formation of Ir(CH₂CHCH₂)(SiH₃)₂(CO)₃ from Ir(CH₂CHCH₂)(CO)₃ and Si₂H₆ by gas-phase oxidative addition
functional: ωB97X-D3(BJ)
Si–Si distance of the broken bond in the product: 3.10 angstrom
residual Mayer bond order of the cleaved Si-Si bond in the product: 0.18
Ir-Si distance (shorter new bond in the product): 2.41 Å
Ir-Si Mayer bond order (shorter new bond in the product): 0.70
Ir-Si distance (longer new bond in the product): 2.42 Å
Ir-Si Mayer bond order (longer new bond in the product): 0.70

bare copper(111), reaction HfCp(OMe)3 → C8H13HfO3* + H* (by C-H scission; HfCp(OMe)3 = (cyclopentadienyl)trimethoxohafnium), 0.88 nm² cell, gas at 10 Pa
functional: transition-state theory on r2SCAN+rVV10
remark: this method missed its lab check on sticking probabilities; assumes that the H is carried off; crowded by its periodic images; with estimated vibrations
log10 of the net rate per site in s⁻¹ at 150 °C, for this reaction in the absence of competing ones: -1.9
log10 of the net rate per site in s⁻¹ at 250 °C, for this reaction in the absence of competing ones: -2.3
log10 of the net rate per site in s⁻¹ at 350 °C, for this reaction in the absence of competing ones: -2.5
log10 of the net rate per site in s⁻¹ at 450 °C, for this reaction in the absence of competing ones: -2.7

the reaction Ti(C2H5)F3* → TiF3* + C2H5* on Al-terminated γ-TiAl(110)
functional: harmonic transition-state theory on rev-vdW-DF2
remark: this method missed its lab check on barriers
log10 kf(200 °C) in s⁻¹: 3.7
log10 kf(300 °C) in s⁻¹: 5.5
log10 kf(400 °C) in s⁻¹: 6.8
log10 kb (s⁻¹ per site, unit coverages) at 300 °C: 9.8

pristine (0001) facet of β-phase Si₃N₄, C atom (in C5H7O2; bonded to O and 2 C, and to N of the surface; one of 2 alike) of reacted acetylacetone (enol) (split into C5H7O2 (on N and Si) and H (on N)), coverage 0.67 per nm²
functional: HSE06 ΔSCF on r2SCAN+rVV10 geometries
remark: not checked against measurements; the surface is metastable, as it has a lower form; other products may be lower
C 1s binding energy shift vs. gas-phase acetylacetone (reference C bonded to O and 2 C, bond lengths to non-H atoms 1.25, 1.43 and 1.50 Å): 0.17 eV